Calculated properties

Crystal, System, Functional, Remark, Result
isolated Li⁰–In⁰ atom pair, "lowest electronic state found, relative to the separated-atom limit", scalar-relativistic LDA, not checked against measurements, potential energy of interaction with the atoms 1.4 Å apart 6.620 eV; potential energy of interaction with the atoms 1.5 Å apart 4.503 eV; potential energy of interaction with the atoms 1.6 Å apart 3.001 eV; potential energy of interaction with the atoms 1.8 Å apart 1.166 eV; potential energy of interaction with the atoms 2 Å apart 0.175 eV; potential energy of interaction with the atoms 2.2 Å apart -0.506 eV
isolated P⁰–Cu⁰ atom pair, "lowest electronic state found, relative to the separated-atom limit", scalar-relativistic MP2, not checked against measurements, potential energy of interaction with the atoms 1.8 Å apart -1.395 eV; potential energy of interaction with the atoms 2 Å apart -2.046 eV